Simulation summary

crystal; system; theory; remark; ΔE vs. rutile [meV per formula unit]
brookite-type TiO₂ in which tin replaces 7 of the titanium atoms in 8 formula units; one special quasirandom structure, stress-free; PBEsol; "the same calculation in r2SCAN+rVV10 missed its lab check; these methods wrongly put other TiO2 phases below rutile; the brookite cell's phonons weren't tested"; 133.2
α-PbO₂-type TiO₂ with 7 Ge substituted for Ti per 8 formula units; one special quasirandom structure, stress-free; PBEsol; "the same calculation in r2SCAN+rVV10 missed its lab check; these methods wrongly put other TiO2 phases below rutile; the α-PbO2-type cell's phonons weren't tested"; 62.9
α-PbO₂-structured TiO₂ with 2 La replacing Ti and 1 vacant O site for every 12 formula units; lowest-energy configuration found, zero stress; LDA; "the same calculation in r2SCAN+rVV10 missed its lab check; the rutile cell is probably only metastable; the rutile cell is partly reconstructed; the rutile cell can't hold a distortion that may lower it; the α-PbO2-type cell is probably only metastable; the α-PbO2-type cell is partly reconstructed; these methods wrongly put other TiO2 phases below rutile; the α-PbO2-type cell's phonons weren't tested"; -97.7
α-PbO₂-type TiO₂ supercell (8 formula units) containing 1 La_Ti and 1 F_O substitutional defects; lowest-energy configuration found, zero stress; HSE06 on r²SCAN+rVV10 geometries; "the same calculation in r2SCAN+rVV10 missed its lab check; the rutile cell is partly reconstructed; the α-PbO2-type cell is partly reconstructed; these methods wrongly put other TiO2 phases below rutile; the α-PbO2-type cell's phonons weren't tested"; 48.2
aluminum- and chlorine-doped TiO₂ anatase (1 Al in place of titanium and 1 Cl in place of oxygen in 16 formula units); lowest-energy configuration found, zero stress; LDA; "the same calculation in r2SCAN+rVV10 missed its lab check; the rutile cell can't hold a distortion that may lower it; these methods wrongly put other TiO2 phases below rutile"; 2.2
α-PbO2-type TiO2 with 2 Mg for Ti and 2 O vacancies in 8 formula units; lowest-energy configuration found, zero stress; HSE06 on r²SCAN+rVV10 geometries; "the same calculation in r2SCAN+rVV10 missed its lab check; the rutile cell is probably only metastable; the α-PbO2-type cell is probably only metastable; the α-PbO2-type cell is partly reconstructed; these methods wrongly put other TiO2 phases below rutile; the α-PbO2-type cell's phonons weren't tested"; -44.6
anatase TiO₂ supercell of 12 formula units containing 4 Ta substituted for Ti and 1 Ti vacancy; lowest-energy configuration found, zero stress; HSE06 on r²SCAN+rVV10 geometries; "the same calculation in r2SCAN+rVV10 missed its lab check; the rutile cell can't hold a distortion that may lower it; these methods wrongly put other TiO2 phases below rutile"; -79.1
phosphorus- and nitrogen-doped TiO₂ anatase (2 P in place of titanium and 2 N in place of oxygen in 8 formula units); lowest-energy configuration found, zero stress; r²SCAN+rVV10; "this method missed its lab check; the rutile cell is partly reconstructed; these methods wrongly put other TiO2 phases below rutile"; -65.6
α-PbO2-type TiO2 with 1 Ba for Ti and 1 O vacancy in 16 formula units; lowest arrangement found, stress-free; HSE06 on r²SCAN+rVV10 geometries; "the same calculation in r2SCAN+rVV10 missed its lab check; the rutile cell is partly reconstructed; the rutile cell can't hold a distortion that may lower it; the α-PbO2-type cell is partly reconstructed; these methods wrongly put other TiO2 phases below rutile; the α-PbO2-type cell's phonons weren't tested"; -35.1
α-PbO2-type TiO2 with 4 Ga for Ti and 2 O vacancies in 8 formula units; lowest-energy configuration found, zero stress; LDA; "the same calculation in r2SCAN+rVV10 missed its lab check; the rutile cell is probably only metastable; the α-PbO2-type cell is probably only metastable; the α-PbO2-type cell is partly reconstructed; these methods wrongly put other TiO2 phases below rutile; the α-PbO2-type cell's phonons weren't tested"; -216.1
α-PbO2-type TiO2 with 4 Al for Ti and 4 Ta for Ti in 8 formula units; lowest arrangement found, stress-free; PBEsol; "the same calculation in r2SCAN+rVV10 missed its lab check; these methods wrongly put other TiO2 phases below rutile; the α-PbO2-type cell's phonons weren't tested"; -88.1
Al-doped anatase TiO₂ with 2 Al on the Ti sublattice and 2 H at interstitial sites per 8 f.u.; lowest-energy configuration found, zero stress; PBEsol; "the same calculation in r2SCAN+rVV10 missed its lab check; these methods wrongly put other TiO2 phases below rutile"; -11.7